GaAl5P3As3 (space group P3m1) by PBEsol => harmonic average of the effective mass of holes over crystal directions 0.287 m0, Hill shear modulus 43.28 GPa, isotropic Young's modulus in the Voigt–Reuss–Hill (VRH) scheme 109.7 GPa, second-order elastic constant C11 144.5 GPa, second-order elastic constant C12 49.83 GPa